chromium(III) fluoride (CrF3) [R-3c] by B3LYP -> site-resolved spin magnetic moment of Cr 2.41 μB; vs expt.: ordered moment = 3 μB (rhombohedral VF3 type, for Cr, neutron diffraction)